Compound  Space group  Method  Calculated minimum direct band gap [eV]
Rb₃VO₄  P4̄3m  HSE06  3.812